DFT results

HfO2(100) (polar orthorhombic hafnia type) covered by TiN(001)
functional: r2SCAN+rVV10
remark: this method failed a lab check: a work of adhesion's change between two substrates
work of separation: 1.86 J/m²
work of adhesion (at most twice the metal's surface energy): 1.86 J/m²
contact angle: 88 degrees

ZnSe(110)/AlF3(10-14)
functional: r2SCAN+rVV10 with HSE06 band edges
valence offset (film less substrate): 6.42 eV
conduction offset (film less substrate): -1.98 eV

BeS(110) on top of Ba2BiSbO6(11-20)
functional: r2SCAN+rVV10
work of separation: 1.66 J/m²
shortest distance across: 1.56 Å
interface dipole: 2.03 eV

SiC(110) (zinc blende type) covered by TiAl(101)
functional: r2SCAN+rVV10
remark: this method failed its lab check
work of separation: 3.32 J/m²
work of adhesion (at most twice the metal's surface energy): 3.32 J/m²
contact angle: 51 degrees

Ti2O(01-11) on top of SrMg2N2(10-11)
functional: r2SCAN+rVV10
remark: this method failed a lab check: work of separation
work of separation: 1.00 J/m²

YPt2(100) on top of BeAl2O4(101)
functional: r2SCAN+rVV10
remark: this method failed a lab check: work of separation
work of separation: 2.26 J/m²

rhombohedral oxyfluoride-structured YOF(0001) covered by Ni(111)
functional: r2SCAN+rVV10 with HSE06 band edges
electron barrier: 3.08 eV

ScB2 deposited on Cd2SeTe(001)
functional: r2SCAN with HSE06 band edges
remark: this method failed its lab check
electron barrier: 0.06 eV
hole barrier: 1.04 eV

V2AlC(0001)/AlAs(110) stack
functional: r2SCAN+rVV10 with HSE06 band edges
remark: this method failed a lab check: a barrier's change between two metals on one substrate
electron barrier: 0.53 eV
hole barrier: 1.45 eV

Ag(110) on top of cubic CdS(110)
functional: r2SCAN+rVV10
remark: this method failed a lab check: work of separation
work of separation: 1.09 J/m²

Fm-3m Rb2SnCl6(111) on Fm-3m PbS(111)
functional: r2SCAN+rVV10
work of separation: 0.17 J/m²
shortest distance across: 3.48 Å
interface dipole: 0.12 eV

AgGaSe2(110)/AgInS2(110), lattice match 2
functional: r2SCAN+rVV10 with dielectric-dependent hybrid r2SCAN band edges
remark: not checked against measurements
valence offset (film less substrate): 0.37 eV
conduction offset (film less substrate): 0.22 eV